First-principles data

bare (10-10) face of AlN, surface N atom (bonded to 3 Al, and to Si of the adsorbate; 0.1 Å above the adsorbate-free surface's top heavy atom) beside reacted SiH3(NMe2) (split into C2H8NSi (on Al and N) and H (on Al)), at a coverage of 1.08/nm² | HSE06 ΔSCF on r2SCAN+rVV10 geometries (remark: its lab check passed, but had no case like this; other products may be lower) | binding energy Eb of the nitrogen 1s level with respect to the vacuum level of the surface without adsorbates (calibrated to one measured line): 402.10 eV | XPS chemical shift of N 1s from the substrate component: 0.98 eV
reactant complex of the gas-phase oxidative addition Rh(acac) + SiHCl3 → RhH(SiCl3)(acac), triplet; acac: acetylacetonate | PW6B95-D3(BJ)//ωB97X-D3(BJ) (remark: not checked against measurements; a ground state's spin is unsure) | enthalpy at 298 K with respect to the infinitely separated reactants: -80.8 kJ/mol
monoclinic zirconium(IV) oxide, oxygen vacancy defect next to magnesium at the zirconium position, charge -1, spin 1/2, on the O site with 3 Zr at a mean 2.09 Å, about C1 symmetry, nucleus: Zr with 6 O at 2.04 to 2.26 Å, with the most spin | DD-PBE0 on HSE06 geometries (remark: hardly checked against measurements for such a metal; much of the isotropic part may be the PAW potential's error; the isotropic part is numerically unsure by about 3 MHz; the orbital term is left out, and may be large; the isotropic part lacks core polarization) | isotropic component of the ⁹¹Zr hyperfine tensor: -92.6 MHz
amorphous In-Ga-Zn-O (In:Ga:Zn = 3:1:1), O atom (bonded to 4 In; 3.28 Å from the defect) at interstitial H (charge -1; as a hydroxyl; nearest metals Zn at 2.4 Å, Zn at 2.7 Å, In at 2.7 Å, In at 2.9 Å and In at 2.9 Å) | LAK on r2SCAN geometries (remark: such values missed their lab check; a learned potential made the glass; metals trap two of the electrons, and in HSE06 such forms are almost never as stable as charge +1; includes a lasting rearrangement of the glass) | ¹⁷O QCC (C_Q): -2.41 MHz
the reaction MoH2(EtCp)2* → MoH(EtCp)2* + H* on Mo(110) precovered with 9.1 NH per nm², 1.75 nm² cell | harmonic transition-state theory on r2SCAN+rVV10//rev-vdW-DF2 (remark: the same calculation in rev-vdW-DF2 missed its lab check on clean surfaces' barriers; the layer has a lower arrangement that the search missed; the barrier may be far too high, as the path may not begin at the reactant's lowest pose; may be too fast, as any rise to the separated fragments isn't counted) | log10 of the reactive sticking coefficient at 300 °C, neglecting site blocking by the layer: 0.0
H-decorated B_Si near the (001) Si–SiO2 interface, d_int = 0.6 Å (in Si, from interface #1) | DFT-r2SCAN (remark: one site in one model; this method missed its lab check) | equilibrium Si-H bond length, charge state 0: 1.487 Å | harmonic Si–H stretching wavenumber in charge state 0: 2182 cm^-1 | anharmonic Si-H stretch wavenumber, charge state 0: 2107 cm^-1 | harmonic Si–²H stretching frequency, charge state 0: 1570 cm^-1 | anharmonic Si-D stretching frequency, charge state 0: 1531 cm^-1
α-cristobalite SiO2(101) with 4.9 single silanols per nm², band of the bend of CH bonded to two O (the lower in wavenumber of 2 such; one mode per cell) at the reacting site after the step O-HfCl3* + HCOOH → O-HfCl2(O2CH)* + HCl (earlier: HfCl4 binds at O-H and loses Cl as HCl), 1.6 nm² cell | DFT-PBEsol (remark: not checked against measurements; another conformer than in r2SCAN+rVV10; the product may have lower forms; rough, from few k-points) | IR intensity per cell summed over both in-plane directions: 6.7 km/mol
amorphous InGaZnO4 with 6.9 OH per nm², band of the symmetric C-H stretch of CH3 bonded to Si (the higher in wavenumber of 2 such; one mode per cell) at the reacting site after the step O-H* + O-SiMe2(NMe2)* → (O)2SiMe2* + HNMe2 (earlier: SiMe2(NMe2)2 binds at O-H and loses NMe2 as HNMe2), 1.2 nm² cell | r2SCAN+rVV10 (remark: one small patch, and a learned potential made the glass; the product may have lower forms) | average length of the stretching bonds: 1.094 Å | bond-projected interatomic force constant in Cartesian coordinates: 30.1 eV/Å²
Si4O5N2 film on the Si(001) substrate, N atom (bonded to 3 Si at 1.70 to 1.74 Å; 2.4 Å from the defect's centre; 2.1 Å into the amorphous Si4O5N2 from the interface) at a Si dangling bond (backed by two N and one O) with added Cl (charge 0; 2.3 Å into the amorphous Si4O5N2 from the interface) in a stack | PBEsol ΔSCF on HSE06 geometries (remark: atoms' shifts narrowly missed their lab check; one small model of the interface) | N 1s chemical shift from the average binding energy in the bulk-like region of the amorphous Si4O5N2 in the absence of the defect: -0.21 eV | nitrogen 1s chemical shift excluding final-state screening, referred to the average photoemission line inside the amorphous Si4O5N2 film without the defect: -0.03 eV | final-state shift ΔEFS(N 1s) vs. the mean line inside a-Si4O5N2 without the defect: -0.18 eV
amorphous gallium zinc oxide with an atomic Ga:Zn ratio of 1:2, O atom (bonded to 4 Zn; 2.46 Å from the defect) at an O vacancy (charge 0; the missing O was bonded to 1 Ga and 2 Zn; nearest metals Zn at 1.3 Å, Ga at 1.6 Å, Zn at 2.2 Å, Zn at 3.4 Å and Ga at 3.4 Å) | DFT-r2SCAN (remark: such values missed their lab check; a learned potential made the glass) | ¹⁷O QCC (C_Q): 3.72 MHz | electric-field-gradient (EFG) asymmetry η: 0.32
AlP (F-43m) with Si on 6.25% of the Al sites (1.5×10²¹ cm⁻³), periodic array of neutral dopants, at the undoped r2SCAN lattice, no spin-orbit coupling | HSE06 on r2SCAN geometries (remark: this method missed its lab check) | calculated Δ(EC − EV) on doping for the host-like band edges: -0.074 eV
molecularly adsorbed 1,3-cyclohexadiene on Ir (100), 1.19 nm² cell, chd: 1,3-cyclohexadiene | rev-vdW-DF2 (remark: at best metastable in rev-vdW-DF2; a forced packing, past saturation) | φ (coverage 4.2 nm⁻²): 3.92 eV | average net Bader charge on each adsorbate at 4.2 nm^-2: -0.19 e | φ (coverage 5.0 nm⁻²): 3.72 eV | average net Bader charge on each adsorbate at 5.0 nm^-2: -0.23 e